According to PBEsol, tetragonal KCs2BP2 (space group I4/mmm) has a density of 2.770 g/cm³, a mean distance to the nearest neighbour of 2.667 Å, a lattice constant a of 5.380 Å, a lattice constant c of 15.64 Å and a mean distance from the Cs site to its 4 nearest neighbours of 3.433 Å.
According to r2SCAN, cubic BeZn3S4 (space group P-43m) has a density of 3.806 g/cm³, a mean distance to the nearest neighbour of 2.213 Å, a lattice constant a of 5.259 Å and a mean distance from the Be site to its 4 nearest neighbours of 2.146 Å.
According to r2SCAN, hexagonal ZnAlB4 (space group P6/mmm) has a density of 4.295 g/cm³, a mean distance to the nearest neighbour of 1.965 Å, a lattice constant a of 3.019 Å, a lattice constant c of 6.642 Å and a mean distance from the Zn site to its 12 nearest neighbours of 2.470 Å.
At the r2SCAN level, NaKSeS (space group P3m1) shows a density of 2.482 g/cm³, a mean distance to the nearest neighbour of 2.722 Å, a lattice constant a of 4.950 Å, a lattice constant c of 5.459 Å and a mean distance from the Na site to its 6 nearest neighbours of 3.263 Å.
According to r2SCAN, CaZnSiTe4 (space group I-4) has a density of 4.409 g/cm³, a mean distance to the nearest neighbour of 2.626 Å, a lattice constant a of 7.107 Å, a lattice constant c of 9.604 Å, a mean distance from Ca to its 4 nearest neighbours of 3.128 Å and a mean distance from Zn to its 4 nearest neighbours of 2.630 Å.
According to r2SCAN, tetragonal K2InF5 (space group P4/mmm) has a density of 3.080 g/cm³, a mean distance to the nearest neighbour of 2.287 Å, a lattice constant a of 6.122 Å, a lattice constant c of 4.143 Å and a mean distance from the In site to its 6 nearest neighbours of 2.054 Å.
At the r2SCAN level, tetragonal AgNi2Sn (space group P4/mmm) shows a density of 9.918 g/cm³, a mean distance to the nearest neighbour of 2.668 Å, a lattice constant a of 4.121 Å, a lattice constant c of 3.391 Å and a mean distance from the Ag site to its 12 nearest neighbours of 2.750 Å.
At the r2SCAN level, tetragonal Nb4MoAl (space group P4/mmm) shows a density of 7.980 g/cm³, a mean distance to the nearest neighbour of 2.807 Å, a lattice constant a of 3.331 Å, a lattice constant c of 9.273 Å and a mean distance from the Nb site to its 14 nearest neighbours of 3.005 Å.
According to HSE06, GeBiO2I (space group I4mm) has a density of 7.012 g/cm³, a mean distance to the nearest neighbour of 2.436 Å, a lattice constant a of 3.875 Å, a lattice constant c of 13.90 Å and a mean distance from the Ge site to its 4 nearest neighbours of 2.168 Å.
According to r2SCAN, cubic MgY3N (space group Pm-3m) has a density of 4.360 g/cm³, a mean distance to the nearest neighbour of 2.642 Å, a lattice constant a of 4.880 Å and a mean distance from the N site to its 6 nearest neighbours of 2.440 Å.
According to r2SCAN, rhombohedral GaAl6N3As4 (space group R3m) has a density of 3.955 g/cm³, a mean distance to the nearest neighbour of 2.126 Å, a lattice constant a of 3.628 Å, a lattice constant c of 63.34 Å and a mean distance from the As site to its 4 nearest neighbours of 2.362 Å.
In the lab, NaH2N (orthorhombic, Fddd) shows a density of 1.39 g/cm³. At the r2SCAN+D3(BJ) level, tetragonal NaH2N (space group P-421m) shows a density of 1.746 g/cm³, a mean distance to the nearest neighbour of 1.377 Å, a lattice constant a of 4.322 Å, a lattice constant c of 3.973 Å and a mean distance from the Na site to its 8 nearest neighbours of 2.444 Å.
According to r2SCAN, Na2Li3InO4 (space group C2) has a density of 3.316 g/cm³, a mean distance to the nearest neighbour of 2.036 Å, a lattice constant a of 5.026 Å, a lattice constant b of 10.23 Å, a lattice constant c of 4.886 Å and a β of the conventional cell of 101.7 °.
According to r2SCAN, tetragonal SrSnS2 (space group P4/mmm) has a density of 4.298 g/cm³, a mean distance to the nearest neighbour of 2.966 Å, a lattice constant a of 4.197 Å, a lattice constant c of 5.932 Å and a mean distance from the Sr site to its 6 nearest neighbours of 2.967 Å.
At the HSE06 level, rhombohedral BaAsO3 (space group R3m) shows a density of 4.906 g/cm³, a mean distance to the nearest neighbour of 1.929 Å, a lattice constant a of 5.671 Å, a lattice constant c of 18.98 Å and a mean distance from the As site to its 6 nearest neighbours of 2.207 Å.
At the r2SCAN level, rhombohedral CaIn4Sb2 (space group R-3m) shows a density of 6.295 g/cm³, a mean distance to the nearest neighbour of 3.088 Å, a lattice constant a of 5.450 Å, a lattice constant c of 22.86 Å and a mean distance from the In site to its first shell of neighbours of 3.438 Å.